{"compound": "amorphous InGaZnO4 of low density (5.53 g/cm³)", "system": "O atom (bonded to 3 In and 1 Ga; 3.54 Å from the defect) at an O vacancy holding one H (charge -1; as H on metal; the missing O was bonded to 2 In and 1 Zn; nearest metals In at 2.0 Å, In at 2.1 Å, Zn at 2.7 Å, Zn at 3.5 Å and In at 3.6 Å)", "method": "DFT-r2SCAN", "remark": "such values missed their lab check; a learned potential made the glass; it may ionize in a larger cell; metals trap two of the electrons, and in HSE06 such forms are almost never as stable as charge +1", "¹⁷O QCC (C_Q) [MHz]": -2.46, "electric field gradient asymmetry parameter": 0.28}